Q: What does r2SCAN meta-GGA give for the (0 1 -1) face of triclinic NaCa3Gd4Ti3Ta4NbO28 [No. 1]?
A: The surface energy per unit area is 1.35 J m-2.

Q: What does r2SCAN+U give for triclinic iron niobium oxide (Fe5NbO10) [No. 2]?
A: The magnetic moment is 0.31 μB/atom.